Simulation summary

lithium hexafluoroaurate (#148) by HSE06 hybrid DFT => theoretical least direct gap 4.30 eV
MgSrP2Se6 (#4) by r2SCAN+rVV10 => theoretical least direct gap 2.54 eV